DFT results

Calculations on an In atom (with a share of the trapped electrons; neighbours O at 2.09, 2.10 and 2.15 Å; nearest metal In at 2.68 Å; 1.49 Å from the defect) at an O vacancy (charge 0; the missing O was bonded to 3 In and 1 Ga; nearest metals In at 1.5 Å, In at 2.1 Å, In at 2.4 Å, Ga at 2.8 Å and In at 3.7 Å) in non-crystalline InGaZnO₄ formed by cooling at 270 kelvin per picosecond with HSE06 on r²SCAN geometries (remark: such values missed their lab check, which had only other elements; a learned potential made the glass) yield a quadrupole coupling C_Q of ¹¹⁵In of 260 MHz and a field-gradient asymmetry η of 0.15.